First-principles data

[ωB97M-V//r2SCAN+rVV10] amorphous HfO2 with 6.7 F per nm², reaction Hf(CH3)3* + F* + CH4(g) → Hf(CH3)4* + HF(g) at a top Hf atom (originally bonded to 5 F and 1 O), 1.19 nm² cell (remark: not checked against measurements; a state may be metastable; one patch of a glass that a learned potential made; the surface is metastable, as it has a lower form): reaction energy for uptake of the ligand = 3.27 eV
[r2SCAN+rVV10] a 5-atom Au cluster on a free monolayer of MoS2, with one top S in 16 missing, lowest heaped or upright form: closest Au···Au contact within the cluster = 2.55 angstrom, shortest adsorbate–S(surface) distance = 2.27 angstrom, Bader net charge on the supported cluster (positive = electron-deficient) = -0.22 e, sum of the Hirshfeld spin moments of the cluster atoms = 0.1 μB, E_adh (vs. isolated cluster at its as-adsorbed geometry, positive if bound) = 4.90 eV
[r2SCAN+rVV10] ZrO₂:Pb (Pca2₁, 3.12% cation-site substitution, 1.56% of O sites vacant for charge balance), fully relaxed, one Zr₃₁PbO₆₃ SQS, uniform switching through the tetragonal P4_2/nmc structure: mean anion displacement relative to the cations = 0.517 angstrom, effective charge of an anion over its travel = -1.99 e
[harmonic transition-state theory on optB88-vdW//rev-vdW-DF2] the reaction Al(CH3)(Cp)* → Al(Cp)* + CH3* on Al/Rh-terminated RhAl(110) (remark: the same calculation in rev-vdW-DF2 missed its lab check on barriers): log10(k_f/s⁻¹) at 200 °C = 3.2, log10(k_f/s⁻¹) at 300 °C = 5.1, log10(k_f/s⁻¹) at 400 °C = 6.4, log10 of the backward rate constant in site⁻¹ s⁻¹ at 300 °C and unit coverages = 5.8
[LAK on r2SCAN geometries] a-In-Ga-O (cation ratio In:Ga = 2:1), In atom (neighbours O at 2.10, 2.11, 2.11, 2.14 and 2.21 Å; nearest metal Ga at 3.06 Å; 2.36 Å from the defect) at an O vacancy (charge +1; the missing O was bonded to 4 In; nearest metals In at 2.1 Å, In at 2.2 Å, In at 2.4 Å, In at 2.5 Å and Ga at 3.4 Å) (remark: not checked against measurements; a learned potential made the glass; it may ionize in a larger cell; the isotropic part lacks core polarization; this form is never the stable one in HSE06): a_iso(¹¹⁵In) = 344 MHz, smallest-magnitude principal value of the ¹¹⁵In hyperfine tensor = 332 MHz, second-strongest principal hyperfine coupling to the indium-115 nucleus = 333 MHz, ¹¹⁵In hyperfine interaction along the principal axis of strongest coupling = 367 MHz
[r2SCAN-D4/SMD//B3LYP-D4] aq. reaction producing H₂O + SiH₂(GeH₃)(OGeH₃) from H₂O₂ + SiH₂(GeH₃)₂, non-ionized species at 1 mol·L⁻¹ in pure water, solvent not modeled explicitly (remark: checked against only a few measurements): Δ_rG(25 °C) = -407.6 kJ/mol
[r2SCAN] tantalum at the Σ11 (113)[1-10] symmetric tilt boundary of body-centered cubic Mo, area per solute atom of 0.99 nm² (remark: only its sign was checked against measurements): ΔW_sep per solute atom (Rice-Wang), solute at the most stable site of either fracture surface, negative for embrittlement = 0.48 eV, W_sep(segregated) − W_sep(clean), solute at the lowest-energy site on either fracture surface = 0.08 J/m^2
[rev-vdW-DF2] Si-terminated TiSi(210) (lattice parameters b < c < a) covered with atomic chlorine, surface cell area 0.97 nm² (remark: at best metastable in rev-vdW-DF2): WF at 12.3 per nm² = 5.67 eV, layer-averaged Bader charge of the adsorbates at a surface density of 12.3 nm⁻² = -0.60 e
[LAK on r2SCAN geometries] ZnO (space group P63mc) doped with 1.2×10²¹ cm⁻³ Lu (2.78% of the Zn sublattice), periodically repeated neutral dopants, lattice constants fixed at the undoped r2SCAN values, no SOC (remark: not checked against measurements): ε_F − ε_c for the undoped host with a jellium background at matched electron concentration = 1.185 eV
[r2SCAN+rVV10] BuNH2 adsorbed on hydroxylated α-Al2O3(0001), with 15.3 bridging OH per nm², associative (non-dissociative) adsorption at 0.73 nm⁻²: E_def,surf = 0.05 eV, adsorbate strain energy (distortion/interaction analysis) = 0.05 eV, interaction energy of adsorbate and substrate frozen in their adsorbed geometries = -0.87 eV, adsorption energy contribution from nonlocal vdW correlation = -0.34 eV
[r2SCAN+rVV10//rev-vdW-DF2] Mo(CO)₆ on Si-terminated tetragonal MoSi₂(112) in the presence of preadsorbed molybdenum (19.4 × 10¹⁴ atoms/cm²), surface cell area 1.65 nm² (remark: the same calculation in rev-vdW-DF2 missed its lab check on clean surfaces; an adsorbed state may be short-lived): adsorption energy (negative values indicate binding) = -5.85 eV
[r2SCAN+rVV10] bare Si(001) slab with the (2×1) reconstruction, band of the Si-H stretch of SiH bonded to three Si (one mode per cell) at the reacting site after the step Si2H6(g) → Si2H5* + H* (at neighbouring atoms of two dimers in one row (bare Si and bare Ge)), cell area 2.4 nm² (remark: the product may have lower forms): mean internuclear distance r of the bonds taking part in the stretch = 1.494 angstrom, Cartesian spring constant between the bonded atoms along the internuclear axis = 15.9 eV/Å²
[transition-state theory on optB88-vdW//r2SCAN+rVV10] pristine Ru(0001), reaction [C6H5N]H* + Ta(NMe2)5 → [C6H5N]Ta(NMe2)4* + HNMe2 (Ta(NMe2)5 = pentakis(dimethylamido)tantalum) at a full inhibitor layer of aniline (bound by aniline → C6H6N* + ½ H2; 1.9 per nm²), less one molecule per cell,, at a gas pressure of 10 Pa, in a 1.57 nm² simulation cell (remark: not checked against measurements; with estimated vibrations): log10(r_net / s⁻¹) per site at 150 °C, competing reactions neglected = -4.5, log10(r_net / s⁻¹) per site at 250 °C, competing reactions neglected = -4.8, log10(r_net / s⁻¹) per site at 350 °C, competing reactions neglected = -5.1
[optB88-vdW//rev-vdW-DF2] the reaction CH3CH* + O* → CH3C* + OH* on Rh(111) (remark: the same calculation in rev-vdW-DF2 missed its lab check; only an estimate, as no saddle converged): barrier height from the separately adsorbed reactants = 0.80 eV
[ωB97M-V//ωB97X-D3(BJ)] gas-phase dissociative electron attachment e⁻ + HfCl3(Me-amd) → HfCl3 + Me-amd⁻, Me-amd: N,N'-dimethylacetamidinato (remark: not checked against measurements): 0 K thermochemical threshold energy = 3.52 eV
[r2SCAN] non-crystalline InGaZnO₄ formed by cooling at 3 kelvin per picosecond, Ga atom (bonded to 5 O; 3.82 Å from the defect) at interstitial H (charge +1; as a hydroxyl; nearest metals Ga at 2.3 Å, Zn at 2.4 Å, Zn at 2.5 Å, Ga at 2.6 Å and Zn at 3.2 Å) (remark: not checked against measurements; a learned potential made the glass; without the cell's charged background, about 0.2 eV higher per unit of positive charge; with the core hole its sign may differ): initial-state Ga 1s core-level binding energy shift relative to the Ga average in the defect-free film = -0.04 eV, Ga 1s binding energy shift without final-state effects, relative to the same atom in the absence of the defect = -0.05 eV
[r2SCAN] InN [P63mc], I1 stacking fault on (0001): excess volume per unit fault area, ΔV/A = 0.02 angstrom, electron potential-energy step across the fault, towards the cation face = -0.099 eV
[rev-vdW-DF2 on r2SCAN+rVV10 geometries] Si₄O₅N₂ in non-crystalline form, one N2 molecule (remark: not checked against measurements; a learned potential made the glass): solution energy at the most stable site (relative to the free gas, negative if bound, median of 5 cells) = -0.04 eV
[HSE06] m-ZrO₂, substitutional Ge impurity at the Zr site (GeZr), spin state with total moment 1 μB for defect charge +1 and 0 μB for defect charge 0 (remark: from an extrapolated curve; such values missed their lab check): Franck–Condon energy E_FC in final charge state +1, from the ground-state geometry of initial charge state 0 = 1.02 eV, mean number of phonons emitted (Huang–Rhys factor) on relaxing in charge state +1 from the charge 0 geometry = 25
[r2SCAN molecular dynamics] Si3N4, recoiling N atom, β-Si3N4 structure, off the threefold axes, bonded to 3 Si, 182-atom cell at 0 K, kicked about 3° off the line of one of its bonds, towards that neighbour, 3° from pointing at a bonded neighbour, 90° from the c axis, on a line that passes 0.1 Å from the Si atom 1.7 Å ahead: max. KE of any other atom (E_PKA = 11.9 eV) = 6.0 eV, max. KE of any other atom (E_PKA = 14.3 eV) = 7.7 eV, max. KE of any other atom (E_PKA = 17.2 eV) = 9.5 eV, max. KE of any other atom (E_PKA = 20.6 eV) = 12.0 eV, max. KE of any other atom (E_PKA = 24.8 eV) = 14.9 eV, max. KE of any other atom (E_PKA = 29.7 eV) = 18.4 eV
[LAK on r2SCAN+rVV10 geometries] 2H-MoS2 (P63/mmc) with As on 6.25% of the S sites (2.3×10²¹ cm⁻³), bulk layered crystal, periodic array of neutral dopants, at the undoped r2SCAN+rVV10 lattice, no spin-orbit coupling (remark: the same calculation in HSE06 missed its lab check): plasma effective mass of holes (undoped host, rigid bands, same carrier density) = 0.968 mₑ, unscreened plasma energy of the undoped host in the rigid-band approximation at the same hole concentration = 1.81 eV
[RPBE on rescaled r2SCAN geometries] TiN [Fm-3m], free-standing 0.64 nm thick (100) film, number of atomic layers N = 3 (remark: not checked against measurements): per-atom excess energy E_exc vs. bulk (0 K) = 0.191 eV per atom, excess energy normalized by the nominal surface area at 0 K = 1.00 J/m^2
[transition-state theory on rev-vdW-DF2//r2SCAN+rVV10] a-Si₂N₂O surface with 1.7 NH₂ nm⁻², 3.4 OH nm⁻² and 3.4 NH nm⁻², reaction O-[C3H9Si]* + MoO2Cl2 → O-MoOCl2(O[C3H9Si])* at a full inhibitor layer of (dimethylamino)trimethylsilane (bound by SiMe3(NMe2) + H* → SiC3H9* + C2H7N; 2.5 per nm²), less one molecule per cell,, at a gas pressure of 10 Pa, in a 1.18 nm² simulation cell (remark: not checked against measurements; an unconfirmed saddle; its edge-sharing tetrahedra may be unusually reactive; one patch of a glass that a learned potential made; the product can fall back, so it assumes a further step that takes 1 s; the slab has a lower form; with estimated vibrations): log10(r_net / s⁻¹) per site at 250 °C, competing reactions neglected = -14.2, log10(r_net / s⁻¹) per site at 400 °C, competing reactions neglected = -13.5, log10(r_net / s⁻¹) per site at 550 °C, competing reactions neglected = -13.7
[PBEsol] W [Im-3m], randomly placed interstitial C atoms, 6.0 for every 100 atomic sites of the perfect crystal: closest C···C contact = 2.80 angstrom, closest C···W contact = 1.86 angstrom, closest W···W contact = 2.46 angstrom